Computed values

Task: estimate the optB88-vdW//rev-vdW-DF2 result for the reaction MoOCl3* → MoOCl2* + Cl* on Mo(321) (remark: this method puts whole depositions too far uphill).
Answer: reaction energy for separately adsorbed reactants and products -0.77 eV

Task: estimate the r²SCAN+rVV10//rev-vdW-DF2 result for the reaction RhCl(PF3)2* + H* → Rh(PF3)2* + HCl* on Al/Rh-terminated RhAl(110) (remark: this method puts whole depositions too far uphill).
Answer: reaction energy for separately adsorbed reactants and products 0.85 eV

Task: estimate the rev-vdW-DF2 result for the reaction Mo((CH3)3CNH)((CH3)3CN)(NH)* → Mo((CH3)3CN)(NH)* + (CH3)3CNH* on Mo/N-terminated β-Mo2N(001) (remark: this method puts whole depositions too far uphill; the program warned about an electronic state).
Answer: reaction energy for separately adsorbed reactants and products -0.04 eV

Task: estimate the RPBE//rev-vdW-DF2 result for the dissociation of adsorbed CHNH to adsorbed CNH and H on Sc/Si-terminated ScSi(010) (unit cell with c < a < b) (remark: not checked against measurements).
Answer: reaction energy for separately adsorbed reactants and products -0.03 eV

Task: estimate the RPBE//rev-vdW-DF2 result for CCN* → CN* + C* on Si-terminated PtSi(011) (b < a < c setting) (remark: not checked against measurements).
Answer: reaction energy for separately adsorbed reactants and products 0.85 eV

Q: What does optB88-vdW//rev-vdW-DF2 give for the elementary step CH2CCH* + * → CHCCH* + H* on Cu(111) (remark: not checked against measurements)?
A: The reaction energy for separately adsorbed reactants and products is 0.60 eV.

Task: estimate the rev-vdW-DF2//r²SCAN+rVV10 result for the reaction O-H* + B2H6 → O-BH2* + BH3* + H2 (with further changes of bonds) on methylated amorphous SiO2 as a model for SiOCH, with 2.8 Si–CH3 nm⁻² and 1.4 OH nm⁻² (surface cell area 1.45 nm²) (remark: not checked against measurements; one patch of a glass that a learned potential made; other bonds change too; the slab may have a lower form).
Answer: ΔE_rxn (separated reactants → adsorbed products) 0.01 eV, ΔE_rxn (separated reactants → separated products) 0.29 eV and energy required to desorb the gaseous product 0.28 eV

Task: estimate the rev-vdW-DF2 result for the CH3CNC + O → CH2CNC + OH reaction with all species adsorbed on Ru(0001) (remark: not checked against measurements).
Answer: reaction energy for separately adsorbed reactants and products 0.49 eV

Q: What does rev-vdW-DF2 give for the elementary step BHCl* + * → BCl* + H* on Rh(211) (remark: not checked against measurements)?
A: The reaction energy for separately adsorbed reactants and products is -0.46 eV.

Task: estimate the optB88-vdW//rev-vdW-DF2 result for the reaction CNH* → NH* + C* on Al/Co-terminated CoAl(110) (remark: not checked against measurements).
Answer: reaction energy for separately adsorbed reactants and products -0.24 eV

Q: What does rev-vdW-DF2 on r²SCAN+rVV10 geometries give for the reaction Si-Si + HF → Si-F + H-Si of one molecule with one Si-Si bond in a-SiC:H (42 at.% H, Si40C44H60) (local environment of one typical 2.4 Å bond: 1 H, 1 C and 2 Si around the attacked Si, 3 C and 1 Si around the departing Si, with angles of 89°, 111° and 119° to the bond at the latter) (remark: the same calculation in r2SCAN+rVV10 missed its lab check on reaction energies; the glass is a bond-switching model)?
A: The net reaction energy E_rxn (reference: molecule in vacuum and empty glass matrix, negative values favorable) is -0.12 eV.

Task: estimate the rev-vdW-DF2 result for the bond-breaking step that turns adsorbed SiH2Cl2 into adsorbed SiH2Cl plus chlorine adatom on Co/Si-terminated CoSi(100) (remark: not checked against measurements).
Answer: reaction energy for separately adsorbed reactants and products -0.20 eV

Task: estimate the rev-vdW-DF2//r²SCAN+rVV10 result for the etch step (*Si)SiH3 + H(g) → *Si• + SiH4(g) (H• breaking the last Si-Si back bond; once the site has reacted with 2 H2) on Si(111), with one H on each top Si atom (1.15 nm² cell) (remark: not checked against measurements).
Answer: ΔE_rxn (separated reactants → separated products) -1.81 eV

Task: estimate the r²SCAN+rVV10 result for the reaction P-O + H2O → P-OH + H-O of one molecule with one P-O bond in P2O5-SiO2 glass with an atomic ratio Si:P of 8:1 (model composition Si32P4O74) (at one 1.58 Å bond picked for a low transition state and for a low product, with the attacked P bonded to 4 O, and the leaving O to 1 P and 1 Si at an angle of 147° to the bond) (remark: this method missed its lab check on reaction energies; the glass is a bond-switching model; other bonds change too).
Answer: net reaction energy E_rxn (reference: molecule in vacuum and empty glass matrix, negative values favorable) -0.83 eV

Q: What does RPBE//rev-vdW-DF2 give for the reaction CH3CH2C* → CH3CHC* + H* on Ni/Si-terminated NiSi(111) (remark: not checked against measurements)?
A: The reaction energy for separately adsorbed reactants and products is -0.19 eV.

Q: What does optB88-vdW//rev-vdW-DF2 give for isomerization of the cyclic adsorbate cyclo[C(CH3)(NCH3)N(CH3)Si]* to ring-opened SiC(CH3)(NCH3)2* on Ir(111) (remark: not checked against measurements)?
A: The reaction energy for separately adsorbed reactants and products is 2.22 eV.